Q: What does DFT-PBE give for NbWSn2Te8 (P3m1) (at 6 GPa)?
A: The D(E) averaged from about 0.4 eV below to about 0.4 eV above EF is 0.541 states/eV per atom.

Q: What does DFT (LDA) give for orthorhombic Ga₂AlSb₃ (Imm2, no. 44)?
A: The V/N is 28.4 A^3/atom.

Q: What does PET-MAD-S 1.6 (machine-learned potential) give for Zn4S3Se (Pm)?
A: The V/N is 20.4 A^3/atom.

Task: estimate the r²SCAN+rVV10 result for cubic CuPdNiSn (F4̄3m, no. 216).
Answer: D(E) averaged from about 0.2 eV below to about 0.2 eV above EF 0.472 states/eV per atom and avg. Fermi velocity vF 7.415 10⁵ m/s